r²SCAN gives the (11$\bar{2}$1) surface plane of TiMnAs (P$\bar{6}$2m) an adsorption energy of CO by r2SCAN of -2.07 eV, an adsorption energy of C by r2SCAN of 1.70 eV and an adsorption energy of C less that of CO by r2SCAN of 3.77 eV.
r²SCAN gives the (20-1) surface of Ni2Rh3 (C2/m) (slab: large) an adsorption energy of CO by r2SCAN of -2.141 eV.
r²SCAN gives the (110) surface plane of CsCl-type TmIr an adsorption energy of CO by r2SCAN of -2.36 eV.
r²SCAN predicts that the (10-14) surface of ZrNbC2 (R-3m) has an adsorption energy of CO by r2SCAN of -0.813 eV.
r²SCAN gives the (112) surface of RhCu3 (I4/mmm) an adsorption energy of CO by r2SCAN of -2.368 eV.
r²SCAN gives the (001) surface plane of YPt$_{5}$As (P4/mmm) an adsorption energy of CO by r2SCAN of -1.57 eV.
r²SCAN gives the (111) surface plane of MnRuBe$_{4}$ (F$\bar{4}$3m) an adsorption energy of CO by r2SCAN of -2.277 eV.
r²SCAN gives the (010) surface plane of MoP$_{2}$ (Cmc2$_{1}$) an adsorption energy of CO by r2SCAN of -1.22 eV.